Computed values

At the harmonic transition-state theory on r²SCAN+rVV10//rev-vdW-DF2 level, the reaction Ti(CH3)Cl3* + H* → TiCl3* + CH4* on Si-terminated C49-TiSi2(021) (axes a < c < b) (remark: the same calculation in rev-vdW-DF2 missed its lab check on barriers; the surface itself rearranges; DFT didn't follow the whole path) shows a lg(k_rev/s⁻¹) at 300 °C, site-normalised, unit coverages of -3.6.
According to harmonic transition-state theory on RPBE//rev-vdW-DF2, the surface reaction cyclo[CH2CH2CH2CH2CH2CH2](ads) → cyclo[CH2CH2CH2CH2CH2CH](ads) + H(ads) on Ru(10-15) has a lg(k_rev/s⁻¹) at 300 °C, site-normalised, unit coverages of 6.3 and a log10 of the reactive sticking probability at 300 °C of -10.4.
According to harmonic transition-state theory on rev-vdW-DF2, Mo(C6H6)(CO)(ads) → Mo(C6H6)(ads) + CO(ads) on O-covered Mo(110), initial O coverage 8.0 atoms nm⁻² (slab cell with a surface area of 1.12 nm²) (remark: this method missed its lab check on clean surfaces' barriers; the barrier may be too high, as the path starts above the reactants' lowest state; the layer rearranges into a higher form than its reference, and a lower one may exist) has a lg(k_rev/s⁻¹) at 300 °C, site-normalised, unit coverages of 6.9.
At the harmonic transition-state theory on r²SCAN+rVV10//rev-vdW-DF2 level, N2(a) → 2 N(a) over Rh(111) predosed with N to 6.0 atoms/nm² (slab cell with a surface area of 1.01 nm²) (remark: the same calculation in rev-vdW-DF2 missed its lab check on clean surfaces' barriers; the layer rearranges into a lower form than its reference; the layer has a lower arrangement that the search missed; the slab's lower magnetic state isn't used) shows a lg(k_rev/s⁻¹) at 300 °C, site-normalised, unit coverages of -4.3.
At the harmonic transition-state theory on optB88-vdW//rev-vdW-DF2 level, the surface reaction Si2H6(ads) + F(ads) → SiH3SiH2(ads) + HF(ads) on Si-terminated hexagonal MoSi2(10-11) (remark: the same calculation in rev-vdW-DF2 missed its lab check on barriers; a bond is so stretched that an adsorbate may be little more than its pieces) shows a lg(k_rev/s⁻¹) at 300 °C, site-normalised, unit coverages of 3.3.